We ran PBEsol on AlPS4 (I-4, #82) (biaxial ε_∥ = +0.5%, (001) plane) and found that its lowest optical phonon frequency at Γ (imaginary shown as negative) is 100.9 cm-1, its lattice thermal conductivity (κ_xx + κ_yy + κ_zz)/3 at 300 K is 5.682 W/(m·K), its in-plane (⊥ c) lattice thermal conductivity at 300 K is 5.320 W/(m·K), its c-axis phonon thermal conductivity κ_ph at T = 300 K is 6.407 W/(m·K) and its isotopically pure lattice thermal conductivity κ_pure at 300 K, averaged over x, y and z is 5.721 W/(m·K). We ran EAM (force field) on Mo4Ag (I4/m, #87) and found that its lowest optical phonon frequency at Γ (imaginary shown as negative) is 148.1 cm-1. We ran LDA on 2H-SnS2 (P-3m1, #164) (+1.6% biaxial strain in (10-10), no Poisson relaxation) and found that its lowest optical phonon frequency at Γ (imaginary shown as negative) is 193.0 cm-1. When AgSn2As3 (Cc, #9) is calculated with PET-OMat-S (machine-learned potential), the lowest optical phonon frequency at Γ (imaginary shown as negative) is 25.22 cm-1.